DFT results

Calculations on a Re(0001) contact on PbF$_2$(111) with r2SCAN+rVV10 with HSE06 band edges (remark: this method failed a lab check: a barrier's change between two metals on one substrate) yield an E$_c$ − E$_F$ at the interface of 1.98 eV and an E$_F$ − E$_v$ at the interface of 3.45 eV.
With r2SCAN+rVV10 with HSE06 band edges, we obtain for a SrRuO$_3$(010) contact on SiS$_2$(110), coincidence cell 3 (remark: this method failed a lab check: a barrier's change between two metals on one substrate) an E$_c$ − E$_F$ at the interface of 0.524 eV and an E$_F$ − E$_v$ at the interface of 3.35 eV.
With r2SCAN+rVV10 with HSE06 band edges, we obtain for single-layer MoSSe (S side down) on a Pb(111) electrode (remark: this method failed a lab check: a barrier's change between two contacts, against spectra) an E$_c$ − E$_F$ at the interface of 0.242 eV and an E$_F$ − E$_v$ at the interface of 1.71 eV.
Calculations on an Al contact to Ge(110) with r2SCAN with HSE06 band edges yield an E$_c$ − E$_F$ at the interface of 0.655 eV and an E$_F$ − E$_v$ at the interface of -0.00190 eV. As measured, Al on Ge has a Schottky barrier for electrons of 0.48 eV (300 K) and a Schottky barrier for holes of 0.18 eV (interface Fermi level relative to valence-band maximum).
With r2SCAN+rVV10 with HSE06 band edges, we obtain for single-layer MoSi$_2$N$_4$ on a Mg(10$\bar{1}$0) electrode (remark: this method failed a lab check: a barrier's change between two contacts, against spectra) an E$_c$ − E$_F$ at the interface of 0.0581 eV and an E$_F$ − E$_v$ at the interface of 2.32 eV.
With r2SCAN+rVV10 with HSE06 band edges, we obtain for a Zn(0001)/CaO(001) stack an E$_c$ − E$_F$ at the interface of 2.74 eV.
With r2SCAN+rVV10 with HSE06 band edges, we obtain for a Cu(111) contact on TeO$_2$(100) (remark: this method failed a lab check: a barrier's change between two metals on one substrate) an E$_c$ − E$_F$ at the interface of 1.53 eV and an E$_F$ − E$_v$ at the interface of 2.60 eV.
Calculations on a Pt(111) contact on Ca$_3$VN$_3$(010) with r2SCAN+rVV10 with HSE06 band edges (remark: this method failed a lab check: a barrier's change between two metals on one substrate) yield an E$_c$ − E$_F$ at the interface of 1.30 eV and an E$_F$ − E$_v$ at the interface of 0.610 eV.